Simulation summary

Within PET-MAD-S 1.6 (machine-learned potential), triclinic Sn2SeS3 in P1 is found to have a ΔH_mix relative to SnS2 (I-42d) and SnSe2 (I-42d) of 1.106 meV atom⁻¹.